Compound; Space group; System; Theory; Remark; Result
Al(CH3)3I(a) → Al(CH3)2I(a) + CH3(a) on the molybdenum (110) surface; -; -; optB88-vdW//rev-vdW-DF2; "the same calculation in rev-vdW-DF2 missed its lab check; an adsorbate has partly split; a pose with a barely broken bond is lower; a reactant or product has no intact minimum; further bonds break past the saddle"; activation energy from the adsorbed reactant 0.43 eV
substrate-free HfO2 film 8 cation layers thick, cut parallel to the (112) plane of the tetragonal P42/nmc crystal; -; reference cell for hkl: 3.6 × 3.6 × 5.2 Å, adsorbate loading per face: 1 H2O per 36 Å²; r2SCAN+rVV10; "not checked against measurements; it may have no barrier to the lower form; only metastable"; "energy above the monoclinic bulk (space group P21/c), with H2O referenced to the free molecule at 0 K 384.1 meV per cation; excess energy over the most stable geometry identified for the same slab 24 meV per cation"
GaN with 50% cation-site Sc doping in the layered-hexagonal (h-BN-type) phase, layers held planar; -; in-plane lattice fixed to that of wurtzite (0001) at -2% biaxial strain, one Ga24Sc24N48 special quasirandom structure; r2SCAN; not checked against measurements; "unit-cell edge length a 3.316 Å; unit-cell edge c 4.875 Å"
α-BiLi; -; at the r2SCAN equilibrium geometry; PBEsol; -; "ρ₀λ product along a (constant mean free path approximation) 8.63 ×10⁻¹⁶ Ω m²; resistivity–mean free path product for transport along c, constant-λ approximation 16.2 ×10⁻¹⁶ Ω m²; resistivity × mean free path (constant MFP, based on direction-averaged conductivity) 10.2 ×10⁻¹⁶ Ω m²"
gaseous GeH2(OH2); -; -; PBE0-D3(BJ); -; "permanent electric dipole moment 3.40 D; orbital energy of the HOMO -6.11 eV; computed E_gap (HOMO-LUMO) 4.66 eV; zero-point vibrational correction 99.3 kJ/mol; standard molar entropy S°_m(298 K) 295 J/(mol K); harmonic vibrational frequency of the most intense IR band 1838 1/cm"
N2* → 2 N* on F-precovered Ir(111) (13.6 F/nm²); -; surface cell area 1.03 nm²; harmonic transition-state theory on optB88-vdW//rev-vdW-DF2; "the same calculation in rev-vdW-DF2 missed its lab check on clean surfaces' barriers; the barrier may be too high, as the path starts above the reactants' lowest state"; "log10 kf(200 °C) in s⁻¹ -27.0; log10 kf(300 °C) in s⁻¹ -20.1; log10 kf(400 °C) in s⁻¹ -15.3; log10 of the reverse reaction rate per site in s⁻¹ at unit coverages and 300 °C 5.6; log10 γ (reaction probability per gas-phase collision with the surface, no blocking by the layer, 300 °C) -27.5"
alpha-GaN; -; W_i, net magnetization 2 μB (q = +2), 1 μB (q = +1), metastable geometry for q = +1; HSE06; -; "offset ΔQ of the potential energy curve minima for charge states +2 and +1 2.32 amu^½ Å; peak atomic displacement for the +2/+1 charge-state pair 0.17 Å"
NH on an a-SiO2 surface with an OH density of 4.1 nm⁻²; -; molecular adsorbate, areal density 0.69 nm⁻²; RPBE-D3//r2SCAN+rVV10; "the same calculation in r2SCAN+rVV10 missed its lab check; one small patch, and a learned potential made the glass; the surface is metastable, as it has a lower form; at best metastable, as a reacted form is lower in r2SCAN+rVV10"; adsorption energy, negative when adsorption is favourable -0.33 eV
TS2 (Ti–O bond cleavage, TiO2 model cluster TiF3-OTi(OH)3, aqueous F⁻ etchant); -; "3 further explicit waters, etchant at 1 mol/L, a path on which the metal first binds the new group; at this point: 3 H transfers"; B3LYP-D4/C-PCM; -; "Ti–O distance to the leaving group 1.875 Å; magnitude of the imaginary wavenumber 589 1/cm"
rutile TiO2 with 1 La for Ti and 1 V for Ti in 8 formula units; -; lowest arrangement found, stress-free, space group P1; r2SCAN+rVV10; "not checked against measurements; the rutile cell is partly reconstructed"; largest deviation of O from its ideal lattice site 0.57 Å
non-crystalline InGaZnO4 formed by cooling at 270 kelvin per picosecond; -; "O atom (neighbours Ga at 1.96 Å (which has 4 O), Zn at 2.04 Å (4 O), Zn at 2.05 Å (4 O), In at 2.12 Å (5 O); 2.32 Å from the defect) at an O vacancy (charge +2; the missing O was bonded to 2 In and 1 Zn; nearest metals Zn at 2.0 Å, In at 2.5 Å, In at 2.6 Å, Zn at 2.8 Å and Zn at 3.0 Å)"; r2SCAN ΔSCF; "not checked against measurements; a learned potential made the glass; includes a lasting rearrangement of the glass; without the cell's charged background, about 0.2 eV higher per unit of positive charge"; O 1s chemical shift in binding energy, referenced to the average of all O sites in the defect-free film 0.77 eV
isolated neutral Li–Cr atom pair; -; zero of energy at infinitely separated atoms, lowest electronic state obtained; scalar-relativistic MP2; not checked against measurements; interaction energy at a separation of 1.3 Å 6.148 eV
amorphous Ga-Zn oxide (Ga:Zn = 2:1); -; "Ga atom (neighbours O at 1.82, 1.83, 1.90 and 1.93 Å; nearest metal Ga at 3.01 Å; 3.19 Å from the defect) at interstitial H (charge 0; as H on metal; nearest metals Zn at 1.7 Å, Zn at 2.8 Å, Ga at 3.2 Å, Ga at 3.3 Å and Ga at 3.4 Å)"; LAK on r2SCAN geometries; "a learned potential made the glass; this form is never the stable one in HSE06"; "atomic s spin population ρs in the PAW sphere 0.000 electrons; p component of the local spin magnetization in the PAW sphere -0.001 electrons; atomic d spin population ρd within the PAW radius 0.000 electrons"
clean Si(111)-2×2 with adatoms; -; band of the symmetric Sn-H stretch of SnH3 bonded to Si (one mode per cell) at the reacting site after the step SnH4(g) → SnH3* + H* (at an adatom and the nearest rest atom (bare Si and bare Si)), cell area 1.5 nm²; PBEsol; "not checked against measurements; the product may have lower forms"; out-of-plane IR intensity per cell 36 km/mol
CH3Br* → CH3* + Br* on the Si-terminated (10-11) surface of hexagonal MoSi2; -; -; optB88-vdW//rev-vdW-DF2; the same calculation in rev-vdW-DF2 missed its lab check; "activation energy from the adsorbed reactant 0.76 eV; energy of the activated complex relative to the reactant in the gas phase 0.30 eV"
ScCl_ad on the Al3Sc(111) facet terminated by both Al and Sc and already bearing N adatoms at an areal density of 12.1 nm⁻²; -; surface cell area 1.16 nm²; optB88-vdW//rev-vdW-DF2; "the same calculation in rev-vdW-DF2 missed its lab check on clean surfaces; the surface itself rearranges; the layer has a lower arrangement that the search missed; may include a further rebuilding of the surface"; "reaction energy of formation from solid scandium, gaseous HCl and gaseous H2 -5.07 eV; E_ads − E_ads(clean surface), positive if weaker -2.69 eV"
amorphous Si3N4 with 4.3×10¹⁴ cm⁻² NH2 and 4.3×10¹⁴ cm⁻² NH; -; (cyclopentadienyl)tris(dimethylamido)zirconium adsorbed, 1.16 nm² supercell; r2SCAN+rVV10; "not checked against measurements; one patch of a glass that a learned potential made; the slab has a lower form"; molecular E_ads, negative for exothermic adsorption -1.10 eV
gas-phase DEA pathway of Bi(NH2)3 with Bi(NH2)2⁻ as the ionic fragment and NH2 as the neutral fragment; -; -; ωB97M-V//ωB97X-D3(BJ); not checked against measurements; 0 K thermochemical threshold energy 1.34 eV
Σ7 (21-30) twin boundary in WC-type WC; -; -; r2SCAN; not checked against measurements; "separation energy per unit area with respect to the crystal's relaxed free surfaces 5.04 J m⁻²; work of separation of the perfect crystal along the grain boundary planes 8.24 J m⁻²"
MgAu2Ga; P63/mmc; -; PBEsol; not checked against measurements; "electron-phonon coupling strength λ 0.296; λtr (∥ a) 0.298; transport electron-phonon coupling constant λtr along c 0.295; logarithmic mean phonon energy, ω_log 10.3 meV"
surface decomposition of AlBr3* to AlBr2* + Br* on the Al termination of Al3Ti(110); -; -; RPBE//rev-vdW-DF2; this method puts whole depositions too far uphill; ΔE of reaction with adsorbates at infinite separation -0.01 eV
elementary step cyclo[C(CHC)CHCHCHCHCH]* + O* -> cyclo[C(CHC)CHCCHCHCH]* + OH* on the Ru(10-11) surface; -; -; r2SCAN+rVV10//rev-vdW-DF2; "the same calculation in rev-vdW-DF2 missed its lab check; close to its periodic image, so may depend on the cell's size"; Ea relative to separately adsorbed reactants 1.93 eV
Hf0.5Zr0.5O2 on Si(001) with an interfacial SiO2 layer; -; "O atom (bonded to 1 Si at 1.61 Å and 1 Zr at 2.04 Å with an angle of 157°; 0.9 Å into the amorphous SiO2 from the SiO2/Hf0.5Zr0.5O2 interface nearest the channel's upper face) in a stack"; PBEsol ΔSCF on HSE06 geometries; "atoms' shifts narrowly missed their lab check; one small model of the interface"; "O 1s core-electron binding-energy shift ΔEb against the interior average of the amorphous SiO2 on the top face of the channel -1.15 eV; initial-state component of the O 1s binding-energy shift, referenced to the average peak position inside the a-SiO2 on the channel's top surface -0.42 eV; core-hole relaxation part of the O 1s chemical shift with respect to the interior average of the amorphous SiO2 on the channel's upper surface -0.73 eV"
4H-SiC; -; Va_C, at the k site of the C sublattice, magnetization 1 μB (charge state +1) and 0 μB (charge state 0), metastable geometry in charge state 0; HSE06 + one-dimensional multiphonon theory; "from an extrapolated curve; other routes probably dominate; such values missed their lab check badly, and real capture can be far faster"; "direct MPE electron capture cross section at 300 K (initial charge +1) 6.9e-18 cm²; direct MPE electron capture cross section at 150 K (initial charge +1) 6.5e-18 cm²; direct MPE electron capture cross section at 450 K (initial charge +1) 1.1e-17 cm²; Cn (300 K, direct multiphonon capture, defect charge q = +1 before capture) 1.4e-10 cm³/s; Ea of the electron capture cross section around 300 K, defect initially in charge state +1 0.02 eV"